## rhombohedral Li5NCl2 (R-3m), holes
r2SCAN + spin-orbit coupling results
Seebeck coefficient α for a doping density of 1e+18/cm³ at 900 K: 730 uV/K
Seebeck coefficient α for a doping density of 1e+19/cm³ at 900 K: 532 uV/K
Seebeck coefficient α for a doping density of 1e+20/cm³ at 900 K: 334 uV/K
Seebeck coefficient α for a doping density of 1e+21/cm³ at 900 K: 139 uV/K

## triclinic CdBaP2O7 (P-1), holes
HSE06 + spin-orbit coupling results
remark: The holes are so heavy that they may hop rather than move in bands, which the calculation assumes
Seebeck coefficient α for a doping density of 1e+18/cm³ at 900 K: 836 uV/K
Seebeck coefficient α for a doping density of 1e+19/cm³ at 900 K: 638 uV/K
Seebeck coefficient α for a doping density of 1e+20/cm³ at 900 K: 439 uV/K
Seebeck coefficient α for a doping density of 1e+21/cm³ at 900 K: 242 uV/K

## cubic HfCs2I6 (Fm-3m), mobile electrons
r2SCAN + spin-orbit coupling results
Seebeck coefficient α for a doping density of 1e+18/cm³ at 900 K: -759 uV/K
Seebeck coefficient α for a doping density of 1e+19/cm³ at 900 K: -560 uV/K
Seebeck coefficient α for a doping density of 1e+20/cm³ at 900 K: -362 uV/K
Seebeck coefficient α for a doping density of 1e+21/cm³ at 900 K: -160 uV/K

## orthorhombic InLa3O6 (Cmc21), holes
r2SCAN + spin-orbit coupling results
Seebeck coefficient α for a doping density of 1e+18/cm³ at 900 K: 827 uV/K
Seebeck coefficient α for a doping density of 1e+19/cm³ at 900 K: 628 uV/K
Seebeck coefficient α for a doping density of 1e+20/cm³ at 900 K: 430 uV/K
Seebeck coefficient α for a doping density of 1e+21/cm³ at 900 K: 234 uV/K